DFT results

According to r2SCAN, Ti2TaZn in P4/mmm has an avg. Bader vol. (Ti) of 12.5 Å³, an avg. Bader vol. (Ta) of 22.7 Å³ and an avg. Bader vol. (Zn) of 18.9 Å³. At the r2SCAN level, V3FeRu4 in R-3m, No. 166 shows an electronic DOS at the Fermi energy of 0.75 per eV per atom.